Calculated properties

Crystal	System	Method	Ionization energy [eV]
WS2	two-dimensional structure	HSE	6.09